optB88-vdW gives rhombohedral F6InRu [R-3m] (remark: not the ground state; doubtful: the gap is so narrow that the bands may be crossed or inverted) a computed electronic band gap of 0.10 eV.
BLYP predicts that cubic In2Ir [Fm-3m] has a B0 of 86 GPa.
GGA-PBEsol predicts that hexagonal Cu5Ta [P-62m] (+3% uniaxial deformation along [0001], cell otherwise fixed) has a DOS near EF (about ±0.2 eV) of 0.399 states/eV per atom, an E(ε) − E(0) of 9.131 meV per atom and a uniaxial stress σ (positive in tension) of 8.066 GPa.
GGA-PBEsol gives LiSc2BiO6 [R3] (remark: doubtful) a reciprocal of the direction-averaged inverse hole effective mass of 1.952 m_0.